First-principles data

* NbSi2 (space group P6222), Zr migration by the vacancy mechanism, on Nb's site, paired with a vacancy of Nb: DFT (r2SCAN) Bader charge of Zr (in the lowest state) 1.36 e, magnetic moment of Zr (in the lowest state) 0 μB, relaxation volume (in the lowest state) 0.8 Å³, shortest Zr-Si distance (in the lowest state) 2.65 Å, shortest Zr-Nb distance (in the lowest state) 3.23 Å
* β-Si3N4(0001) with 6.0 NH2 and 6.0 NH per nm², after 6.0 exchanges per nm² of NH2 for Cl, one impact of a neutral 50 eV Ar atom, incident along the normal, on a line that passes 0.08 Å from H 0.7 Å above the top and 0.49 Å from N 0.1 Å below the top, slab at 0 K, depths below the host's highest atom, negative above it: r2SCAN molecular dynamics (remark: one trajectory, not a mean) distance from the projectile to its nearest atom (at 27.2 fs) 1.61 Å, distance from the projectile to its nearest atom (at 27.7 fs) 1.62 Å, distance from the projectile to its nearest atom (at 59.5 fs) 2.09 Å, distance from the projectile to its nearest atom (at 132.9 fs) 2.28 Å, distance from the projectile to its nearest atom (at 194.6 fs) 2.47 Å, distance from the projectile to its nearest atom (at 236 fs) 3.88 Å